Simulation summary

We ran r2SCAN meta-GGA on tetragonal La2InO2 (space group I4/mmm, #139) and found that its lead of parallel spins over the best other order is -26 meV per magnetic atom.